DFT results

HISS run on C₁₂H₁₀N₂Te₂ in P1, No. 1 finished: calculated minimum direct band gap = 2.751 eV
WC run on Rh₈Mo in I4/mmm, No. 139, -3% equibiaxial strain in (001), other strain components zero finished: DOS near EF (about ±0.2 eV) = 0.953 states/eV per atom